{"formula": "otherwise H-covered Si(110)", "case": "gain peak (mostly the Si-H stretch of SiH bonded to three Si) in the infrared difference spectrum (after less before, reacting groups only, field normal to the surface, 20 cm-1 line width) of the step SiH2Cl2(g) → SiH2Cl* + Cl* (at two bonded surface atoms (bare Ge and bare Ge)), 1.3 nm² cell", "xc": "r2SCAN+rVV10", "remark": "not checked against measurements; this method's intensities are noisy on Si and Ge, and weak ones by twofold or more; the product may have lower forms", "height-matched single-line IR intensity gained per simulation cell [km/mol]": 11}
{"formula": "Q³ α-cristobalite SiO2(101) surface (4.9 SiOH nm⁻²)", "case": "gain peak (mostly the O-H stretch of OH bonded to Si) in the infrared difference spectrum (after less before, reacting groups only, field normal to the surface, 20 cm-1 line width) of the step O-HfCl3* + N2H4 → O-HfCl2(NHNH2)* + HCl (earlier: HfCl4 binds at O-H and loses Cl as HCl), 1.6 nm² surface cell", "xc": "r2SCAN+rVV10", "remark": "not checked against measurements; the product may have lower forms", "height-matched single-line IR intensity gained per simulation cell [km/mol]": 6.7}